Sn$_{3}$Zn$_{7}$ [No. 12] by PET-OMat-S (machine-learned potential) → formation energy 0.09 eV per atom
Fe$_{5}$Ni$_{3}$ [No. 155] by r2SCAN → formation energy 0.04 eV per atom
Al$_{2}$Ni [No. 65] by PBEsol+DMFT → largest lasting moment of a d shell in the paramagnet 0.043 μB, largest instantaneous moment of a d shell 0.967 μB, mass enhancement of the quasiparticles 1.111
LaCoAl5 [P4/mmm], at 6 GPa by AM05 → density of states within about 0.2 eV of the Fermi level 0.264 states/eV per atom